compound	case	theory	remark	activation energy of diffusion for the defect in the +1 charge state, 100–400 °C [eV]	log₁₀(D₀ / cm² s⁻¹) for charge state +1, 100–400 °C
interstitial H in a-InGaZnO4 cooled at a rate of 270 K ps⁻¹	168-atom supercell, sample 2	HSE06 (relaxed in HSE06) + transition-state theory with r²SCAN prefactors	a learned potential made the glass; the activation energy is too high, to judge by measurements	1.56	-1.1
H_i in a-In-Ga-Zn-O (In:Ga:Zn = 10:1:1)	177-atom supercell, sample 7	r²SCAN + transition-state theory	a learned potential made the glass; the activation energy is too high, to judge by measurements	1.22	-0.9